Simulation summary

| Crystal | Symmetry | Functional | Result |
|---|---|---|---|
| orthorhombic GaPd5Pt6 | Immm, orthorhombic | DFT-r2SCAN | average interband ε₂ between 800 and 2500 nm 62 |
| orthorhombic As2CsKP | Fmmm, orthorhombic | r²SCAN+rVV10 | EFG V_zz (Cs) 7.03 ×10²¹ V/m²; asymmetry parameter η of the Cs EFG tensor 0.56; absolute value of eQV_zz/h at the cesium nucleus 0.583 MHz; highest NQR transition frequency for Cs 0.121 MHz; EFG V_zz (K) 1.17 ×10²¹ V/m²; asymmetry parameter η of the K EFG tensor 0.05 |
| monoclinic CoNa2O8SrV2 | P2_1/c, monoclinic | r²SCAN+U | electron effective mass 3.40 mₑ |
| Sr2Sb2Se5 | Ima2 | r²SCAN+rVV10 | ΔE(VB1–VB2) 0.71 eV |
| cubic CuF12K4Mg3 | Im-3m, cubic | DFT-r2SCAN | hull distance 14 meV/atom; atomisation energy per atom 4.41 eV atom⁻¹; mass density 3.39 g/cm^3 |
| orthorhombic Si6Ta2V | C222, orthorhombic | DFT-r2SCAN | partial DOS of Ta 5d states at E_F per eV and Ta atom 0.68; partial DOS of V 3d states at E_F per eV and V atom 1.21; partial DOS of Si 3p states at E_F per eV and Si atom 0.11 |
| tetragonal C10H6CdN12 | I4_1/amd, tetragonal | r²SCAN+rVV10 | elastic modulus c11 53.9 GPa; elastic modulus c12 31.8 GPa; elastic modulus c13 6.5 GPa; elastic modulus c33 45.3 GPa; elastic modulus c44 2.6 GPa; elastic modulus c66 -0.2 GPa |
| C10H9CdNO8 | P-1 | r²SCAN+rVV10 | formation enthalpy -0.6 eV atom⁻¹ |